Formula  Symmetry  Case  Functional  Result
InAlCl$_{6}$  C2  (001) in-plane biaxial strain of -0.5%  rVV10  computed lowest direct bandgap 3.432 eV
FrLi$_{3}$S$_{2}$  P$\bar{3}$m1  -  BLYP+D4+SOC  m$_{e}$* 0.40 m_e
AgZn$_{2}$AlSe$_{4}$  I$\bar{4}$2m  -  PET-MAD-S 1.6 (machine-learned potential)  G$_{H}$ 22.79 GPa; isotropic Young's modulus in the Voigt–Reuss–Hill (VRH) scheme 60.45 GPa; elastic constant C$_{11}$ 77.58 GPa; elastic constant C$_{12}$ 48.51 GPa; elastic constant C$_{13}$ 48.69 GPa; elastic constant C$_{33}$ 75.24 GPa
Al$_{2}$InP$_{3}$  P6$_{3}$22  (10$\bar{1}$0) in-plane biaxial strain of -2.4%  hybrid DFT (HSE06)  density of states within about 0.4 eV of the Fermi energy 0.210 states/eV per atom; strain energy 12.15 meV per atom; avg. in-plane stress (+ = tension) -4.768 GPa